crystal, symmetry, system, method, remark, result
low-density amorphous InGaZnO4 (5.53 g/cm³), -, "O atom (neighbours Ga at 1.87 Å (which has 4 O), Zn at 2.01 Å (4 O), In at 2.14 Å (5 O), In at 2.43 Å (5 O)), quenched, defect-free, sample ID 4", LAK ΔSCF on r²SCAN geometries, not checked against measurements; a learned potential made the glass, O 1s binding energy relative to the average for oxygen in the defect-free film 0.87 eV
amorphous In-Ga-Zn oxide (In:Ga:Zn = 3:1:1), -, "O atom (neighbours Ga at 1.83 Å (which has 4 O), Zn at 1.86 Å (4 O), In at 2.04 Å (5 O); 3.11 Å from the defect) at an O vacancy (charge 0; the missing O was bonded to 1 In and 3 Zn; nearest metals In at 1.2 Å, Zn at 2.0 Å, Zn at 2.4 Å, Zn at 2.8 Å and Zn at 3.3 Å)", r²SCAN ΔSCF, not checked against measurements; a learned potential made the glass, O 1s binding energy relative to the average for oxygen in the defect-free film -0.05 eV
a-Al2O3 on a-InGaZnO4, -, "O atom (bonded to 1 Ga at 1.88 Å, 1 Zn at 1.91 Å, 1 Cu at 2.09 Å and 1 In at 2.27 Å; bonded to the added Cu; 3.4 Å into the amorphous InGaZnO4 from the interface) at Cu on Ga's site with added H (charge 0; spin moment 1 μB; 1.6 Å into the amorphous InGaZnO4 from the interface) in a stack", HSE06 ΔSCF, atoms' shifts narrowly missed their lab check; one small model of the interface; the mean of any spin-split line, core-level shift (CLS) of O 1s from its mean binding energy inside the pristine (defect-free) amorphous InGaZnO4 -0.33 eV
amorphous Ga-Zn oxide (Ga:Zn = 1:5), -, "O atom (neighbours Zn at 1.91 Å (which has 3 O), Zn at 1.94 Å (3 O), Zn at 1.95 Å (5 O), Zn at 1.95 Å (4 O); 2.49 Å from the defect) at an O vacancy holding one H (charge -1; as H on metal; the missing O was bonded to 4 Zn; nearest metals Zn at 1.4 Å, Zn at 1.6 Å, Zn at 1.8 Å, Zn at 2.2 Å and Zn at 3.6 Å)", r²SCAN ΔSCF, "not checked against measurements; a learned potential made the glass; metals trap two of the electrons, and in HSE06 such forms are almost never as stable as charge +1; without the cell's charged background, about 0.2 eV higher per unit of positive charge", O 1s binding energy relative to the average for oxygen in the defect-free film -0.29 eV
bixbyite In2O3, Ia-3, "N on O's site next to a vacancy of O, charge +1, atom: O with 4 In at 2.14 to 2.28 Å, 2.7 Å from the defect", HSE06 ΔSCF on r²SCAN geometries, such values missed their lab check, change in oxygen 1s binding energy from its perfect-crystal value 0.82 eV
model 3 of the SiO2/Si(001) interface, -, O atom (bonded to 3 Si at 1.75 to 1.82 Å; 2.1 Å from the defect's centre; 2.1 Å into the Si from the interface) at a regular Si-Si bond with added H (charge +1; 1.1 Å into the Si from the interface) in a stack, r²SCAN ΔSCF on HSE06 geometries, "atoms' shifts narrowly missed their lab check; one small model of the interface; the named bond stays whole, and another breaks; includes this model's interface dipole", core-level shift (CLS) of O 1s from its mean binding energy inside the pristine (defect-free) amorphous SiO2 0.52 eV
amorphous In-Ga-O with In:Ga = 1:2, -, "O atom (neighbours Ga at 1.81 Å (which has 4 O), Ga at 1.87 Å (6 O), Ga at 1.93 Å (5 O)), quenched, defect-free, sample ID 2", LAK ΔSCF on r²SCAN geometries, not checked against measurements; a learned potential made the glass, O 1s binding energy relative to the average for oxygen in the defect-free film 0.24 eV
HfO2 on the In-terminated (001) face of InAs, -, O atom (bonded to 2 Hf at 2.05 to 2.11 Å and 1 In at 2.16 Å; 0.7 Å into the amorphous HfO2 from the interface) in a stack, PBEsol ΔSCF on HSE06 geometries, atoms' shifts narrowly missed their lab check; one small model of the interface, "O 1s CLS vs. mean BE inside a-HfO2 -0.51 eV; ΔE_B(O 1s, initial state) relative to the amorphous HfO2 interior mean -0.06 eV; core-hole screening contribution to the O 1s shift with respect to the average line in the interior of the amorphous HfO2 -0.45 eV"
amorphous In-Ga-Zn oxide (In:Ga:Zn = 5:1:3), -, "O atom (neighbours Zn at 1.95 Å (which has 4 O), Ga at 2.06 Å (5 O), In at 2.10 Å (5 O), In at 2.34 Å (6 O)), defect-free, quenched sample 4", LAK ΔSCF on r²SCAN geometries, not checked against measurements; a learned potential made the glass, O 1s binding energy relative to the average for oxygen in the defect-free film 0.12 eV
α-quartz SiO2, P3221, "B on Si's site next to interstitial Na, charge 0, atom: O with 1 B at 1.51 Å, 1 Si at 1.60 Å and 1 Na at 2.20 Å, 1.5 Å from the defect", HSE06 ΔSCF on r²SCAN geometries, such values missed their lab check, change in oxygen 1s binding energy from its perfect-crystal value -0.88 eV
amorphous phase of In-Ga-Zn-O with 2:3:1 cation stoichiometry, -, "O atom (neighbours Ga at 1.87 Å (which has 3 O), Ga at 1.90 Å (5 O), Ga at 1.96 Å (5 O); 3.82 Å from the defect) at an O vacancy holding one H (charge -1; as H on metal; the missing O was bonded to 1 In and 2 Ga; nearest metals Ga at 2.0 Å, In at 2.1 Å, Ga at 2.2 Å, Ga at 2.6 Å and Ga at 3.4 Å)", HSE06 ΔSCF on r²SCAN geometries, "not checked against measurements; a learned potential made the glass; it may ionize in a larger cell; metals trap two of the electrons, and in HSE06 such forms are almost never as stable as charge +1; without the cell's charged background, about 0.2 eV higher per unit of positive charge", O 1s binding energy relative to the average for oxygen in the defect-free film -0.62 eV
MgO, Fm-3m, "vacancy of O, charge +2, atom: O with 6 Mg at 2.06 to 2.19 Å, 2.9 Å from the defect", r²SCAN ΔSCF, such values missed their lab check, "change in oxygen 1s binding energy from its perfect-crystal value 0.88 eV; O 1s BE shift due to initial-state effects, relative to the perfect lattice 1.01 eV; final-state contribution to the O 1s core-level shift relative to the perfect crystal -0.13 eV"